First-principles data

| crystal | space group | case | method | result |
|---|---|---|---|---|
| Ta3NbO10 | Pm | -3.6% biaxial strain in the (010) plane, other dimensions held | DFT-PBE | calculated lowest direct band-gap energy E_dir 2.771 eV |
| Ge2CO6 | C222, orthorhombic | at 5 GPa | HSE06@PBE | calculated electronic band gap 5.46 eV |